DFT results

At the PET-OMAD-S (machine-learned potential) level, MnP-type MoAs in Pnma, No. 62 shows a mean atomic volume of 15.9 A^3/atom.

According to rev-vdW-DF2, SnHgSe2 in P3m1, No. 156 has a heat of formation of -0.15 eV atom⁻¹.

According to SevenNet-l3i5 (machine-learned potential), Pt7Ir in Fm-3m, No. 225 has a heat of formation of 0.04 eV atom⁻¹.

According to GGA-PBEsol, H4MnSb3NS6 in R3, No. 146 (on the lattice of H4MnAs3NS6) has a calculated electronic band gap of 0.22 eV.